* MgCd4S4Te (I-4m2): PET-OMat-S+D3(BJ) (machine-learned potential) elastic constant C44 18.99 GPa, Hill-averaged Poisson ratio 0.379, polycrystalline longitudinal elastic wave velocity vl 3.980 km/s, S-wave velocity of the polycrystalline material 1.758 km/s, elastic-constant Debye temperature TD 198.7 K
* Zr3NbB8 (P6/mmm): PET-MAD-S 1.6 (machine-learned potential) elastic constant C44 225.6 GPa, highest Γ-point phonon frequency of the simulation cell 716.9 cm⁻¹, ZrB2–NbB2 mixing energy (P6/mmm endmembers as reference) -8.708 meV atom⁻¹, Hill-averaged Poisson ratio 0.127, polycrystalline longitudinal elastic wave velocity vl 8.441 km/s, S-wave velocity of the polycrystalline material 5.516 km/s
* Pb8Se3STe4 (R-3m): MACE-MPA-0 (machine-learned potential) elastic constant C44 31.30 GPa, highest Γ-point phonon frequency of the simulation cell 144.9 cm⁻¹, Pb2SeTe–Pb2STe mixing energy (R-3m endmembers as reference) 0.891 meV atom⁻¹, Hill-averaged Poisson ratio 0.279, polycrystalline longitudinal elastic wave velocity vl 2.996 km/s, S-wave velocity of the polycrystalline material 1.658 km/s
* Hg4ZnSeTe4 (R3m): PET-OMat-S (machine-learned potential) elastic constant C44 13.75 GPa
* Nb2Cr2CN (P4mm): PET-OMat-S (machine-learned potential) elastic constant C44 109.5 GPa, Hill-averaged Poisson ratio 0.272, polycrystalline longitudinal elastic wave velocity vl 7.579 km/s, S-wave velocity of the polycrystalline material 4.243 km/s, elastic-constant Debye temperature TD 621.6 K
* WMoN2 (P63/mmc): PET-MAD-S 1.6 (machine-learned potential) elastic constant C44 192.0 GPa
* PaPt3 (P6_3/mmc): MACE-MPA-0 (machine-learned potential) elastic constant C44 51.42 GPa, Hill-averaged Poisson ratio 0.370, polycrystalline longitudinal elastic wave velocity vl 3.987 km/s, S-wave velocity of the polycrystalline material 1.813 km/s, elastic-constant Debye temperature TD 231.4 K
* AgCuAl3 (P3m1): PET-OMat-S (machine-learned potential) elastic constant C44 20.95 GPa, Hill-averaged Poisson ratio 0.390, polycrystalline longitudinal elastic wave velocity vl 4.792 km/s, S-wave velocity of the polycrystalline material 2.036 km/s, elastic-constant Debye temperature TD 268.8 K
* GeSi2C2Sn (I-4m2): PET-MAD-S 1.6 (machine-learned potential) elastic constant C44 116.7 GPa, Hill-averaged Poisson ratio 0.234, empirical Vickers hardness estimate 12.75 GPa, polycrystalline longitudinal elastic wave velocity vl 7.027 km/s, S-wave velocity of the polycrystalline material 4.142 km/s, elastic-constant Debye temperature TD 550.8 K
* TiNbAlC (P-6m2): MACE-MPA-0 (machine-learned potential) elastic constant C44 96.14 GPa, Hill-averaged Poisson ratio 0.247, polycrystalline longitudinal elastic wave velocity vl 7.243 km/s, S-wave velocity of the polycrystalline material 4.196 km/s, elastic-constant Debye temperature TD 570.4 K
* RuCoNiAl3 (P3m1): MACE-MPA-0 (machine-learned potential) elastic constant C44 74.27 GPa, Hill-averaged Poisson ratio 0.297
* SnGe (P6_3mc): GFN1-xTB (tight binding) elastic constant C44 20.05 GPa, Hill-averaged Poisson ratio 0.335, polycrystalline longitudinal elastic wave velocity vl 4.154 km/s, S-wave velocity of the polycrystalline material 2.068 km/s, elastic-constant Debye temperature TD 226.8 K